DFT results

Calculations on the etch step SF6(g) → 3 F (each on 1 Si) + SF3 (on 1 Si) (SF6 breaking its S-F bond) on clean Si(100) p(2×2) with asymmetric dimers (1.18 nm² surface cell) with HSE06-D3(BJ)//r2SCAN+rVV10 (remark: not checked against measurements) yield an activation barrier (from the adsorbed state) of 0.71 eV, a transition-state energy (relative to the separated reactants) of 0.44 eV, a reverse barrier of 8.57 eV and an overall barrier (largest rise from any state to a later one) of 0.71 eV.
Calculations on the reaction O-W(NtBu)2(NMe2)* + H2O → O-W(NtBu)2(OH)* + HNMe2 (co-reactant's ligand exchange; following O-H* + W(NtBu)2(NMe2)2 → O-W(NtBu)2(NMe2)* + HNMe2; the grafted W is bonded to one O of the surface) on α-cristobalite SiO2(101) with 4.9 single silanols per nm² (1.63 nm² cell) with RPBE//r2SCAN+rVV10 (remark: r2SCAN+rVV10 missed its lab check on barriers) yield an activation barrier (from the adsorbed state) of 0.86 eV, a transition-state energy (relative to the separated reactants) of 0.57 eV, a reverse barrier (from the adsorbed products) of 0.68 eV and an overall barrier (largest rise from any state to a later one, desorption included) of 0.86 eV.